First-principles data

Compound, System, Functional, Remark, ⁶⁹Ga quadrupolar coupling constant C_Q [MHz], Spin density integrated over the atom's Voronoi cell [electrons]
gallium(III) nitride, "P_{N}-Hᵢ complex, charge 0, spin 1/2, about Cs symmetry, nucleus: Ga with 4 N at 1.91 to 1.96 Å, 4.21 Å from the atom with the most spin, mean of 2 alike", r2SCAN on HSE06 geometries, this charge is never the stable one, 6.42, 0.005